DFT results

Q: What does DD-r²SCAN give for iron at the gallium position adjacent to a fluorine interstitial in gallium mononitride (N↑ − N↓ equivalent to 3 μB at q = +1 and 4 μB at q = 0, higher-lying local minimum at q = +1) (remark: the same atoms are lower as another defect; the pair isn't bound at some charges)?
A: The transition level above valence band (+1/0) is 0.18 eV and the transition level below conduction band (+1/0) is 3.51 eV.